{"compound": "cubic gallium(III) arsenide", "system": "Zn_Ga–Si_As complex, charge -1, spin 1/2, about C3v symmetry, nucleus: As with 4 Ga at 2.45 to 2.46 Å, 8.05 Å from the atom with the most spin, mean of 3 alike", "method": "HSE06", "remark": "the isotropic part lacks core polarization; in a test radical the isotropic part was over 25% off the all-electron value", "isotropic ⁷⁵As hyperfine coupling a [MHz]": 9.02, "axial ⁷⁵As hyperfine coupling b (A∥ = a + 2b) [MHz]": 4.75}